Computed values

r²SCAN on r²SCAN+rVV10 geometries gives a slab model of the tetragonal ZrO2 (101) surface (P42/nmc, free-standing, 6 cation layers) (indexed on a 3.6 × 3.6 × 5.2 Å cell, bare, doped with 1 Nb for Zr and 1 N for O per 45 Å² cell, dopants in the middle layers) (remark: not checked against measurements) a Nb doping energy relative to monoclinic NbON as reactant and monoclinic ZrO2 as product of 0.547 eV per Nb and a magnitude of the change in the vacuum-level step ΔE_vac due to doping of 0.07 eV.